Calculated properties

Zn4PtPd (space group C2/m) by r²SCAN -> electric field gradient (EFG) Vzz at palladium nuclei -4.80 ×10²¹ V/m², asymmetry parameter of the electric field gradient at Pd 0.60, magnitude of the Pd quadrupole coupling constant 76.6 MHz, highest Pd NQR frequency 21.7 MHz
Zn3V2Ti4C3 (space group C2/c) by r²SCAN -> electric field gradient (EFG) Vzz at vanadium nuclei 2.10 ×10²¹ V/m², asymmetry parameter of the electric field gradient at V 0.12, magnitude of the V quadrupole coupling constant 2.64 MHz, highest V NQR frequency 0.565 MHz
SnV6Si (space group Pm-3) by r²SCAN -> electric field gradient (EFG) Vzz at vanadium nuclei 1.77 ×10²¹ V/m², asymmetry parameter of the electric field gradient at V 0.88, magnitude of the V quadrupole coupling constant 2.23 MHz, highest V NQR frequency 0.438 MHz, electric field gradient (EFG) Vzz at tin nuclei 0.00 ×10²¹ V/m², electric field gradient (EFG) Vzz at silicon nuclei 0.00 ×10²¹ V/m²
KH2Cl3 (space group C2/c) by r²SCAN -> electric field gradient (EFG) Vzz at potassium nuclei -0.64 ×10²¹ V/m², asymmetry parameter of the electric field gradient at K 0.69, magnitude of the K quadrupole coupling constant 0.926 MHz, highest K NQR frequency 0.498 MHz, electric field gradient (EFG) Vzz at hydrogen nuclei 1.22 ×10²¹ V/m², asymmetry parameter of the electric field gradient at H 0.02
NiTa2B2 (space group Immm) by r²SCAN -> electric field gradient (EFG) Vzz at tantalum nuclei 3.68 ×10²¹ V/m², asymmetry parameter of the electric field gradient at Ta 0.83, magnitude of the Ta quadrupole coupling constant 282 MHz, highest Ta NQR frequency 56.1 MHz, electric field gradient (EFG) Vzz at nickel nuclei 3.63 ×10²¹ V/m², asymmetry parameter of the electric field gradient at Ni 0.70
PtPdF6 (space group R-3) by r²SCAN -> electric field gradient (EFG) Vzz at fluorine nuclei 21.9 ×10²¹ V/m², asymmetry parameter of the electric field gradient at F 0.35
Sr2FeMoO6 (space group C2/m) by r²SCAN+U -> electric field gradient (EFG) Vzz at strontium nuclei -2.66 ×10²¹ V/m², asymmetry parameter of the electric field gradient at Sr 0.53, magnitude of the Sr quadrupole coupling constant 19.6 MHz, highest Sr NQR frequency 3.19 MHz, electric field gradient (EFG) Vzz at iron nuclei 1.56 ×10²¹ V/m², asymmetry parameter of the electric field gradient at Fe 0.12
Ag7Cr (space group Fm-3m) by r²SCAN -> electric field gradient (EFG) Vzz at chromium nuclei 0.00 ×10²¹ V/m²
ZnLa2Ge2 (space group C2/m) by r²SCAN -> electric field gradient (EFG) Vzz at zinc nuclei 3.45 ×10²¹ V/m², asymmetry parameter of the electric field gradient at Zn 0.60, magnitude of the Zn quadrupole coupling constant 10.2 MHz, highest Zn NQR frequency 2.88 MHz
YCu4Al (space group Cmmm) by r²SCAN -> electric field gradient (EFG) Vzz at yttrium nuclei 4.79 ×10²¹ V/m², asymmetry parameter of the electric field gradient at Y 0.21, electric field gradient (EFG) Vzz at aluminum nuclei 0.86 ×10²¹ V/m², asymmetry parameter of the electric field gradient at Al 0.11, magnitude of the Al quadrupole coupling constant 3.05 MHz, highest Al NQR frequency 0.912 MHz
Rb2KNa3Br6 (space group C2/m) by r²SCAN+rVV10 -> electric field gradient (EFG) Vzz at rubidium nuclei -2.92 ×10²¹ V/m², asymmetry parameter of the electric field gradient at Rb 0.16, magnitude of the Rb quadrupole coupling constant 9.41 MHz, highest Rb NQR frequency 4.73 MHz, electric field gradient (EFG) Vzz at potassium nuclei -1.01 ×10²¹ V/m², asymmetry parameter of the electric field gradient at K 0.32
Nb4HfBa3O15 (space group P4bm) by r²SCAN -> electric field gradient (EFG) Vzz at hafnium nuclei -26.0 ×10²¹ V/m², asymmetry parameter of the electric field gradient at Hf 0.66, magnitude of the Hf quadrupole coupling constant 2121 MHz, highest Hf NQR frequency 433 MHz, electric field gradient (EFG) Vzz at niobium nuclei -8.49 ×10²¹ V/m², asymmetry parameter of the electric field gradient at Nb 0.06